Y2CuAgSe4 (Cm) was studied in LDA, where its mixing enthalpy with respect to C2/m YCuSe2 and C2/m YAgSe2 equals 19.05 meV per atom and its hole eff. mass (directional harmonic avg.) equals 0.362 m₀.